CoAl (Pm-3m), in shear on (110) along [001], other stresses relaxed / r²SCAN (remark: run without spin, though a magnetic state lies lower at the highest stress) / bond distance r_Co–Al (bond with the largest elongation, shear strain 17.5%): 2.706 Å / bond distance r_Co–Al (bond with the largest elongation, shear strain 21%): 2.768 Å / bond distance r_Co–Al (bond with the largest elongation, shear strain 24.5%): 2.833 Å / bond distance r_Co–Al (bond with the largest elongation, shear strain 28%): 2.897 Å / bond distance r_Co–Al (bond with the largest elongation, shear strain 31.5%): 2.962 Å / bond distance r_Co–Al (bond with the largest elongation, shear strain 35%): 3.026 Å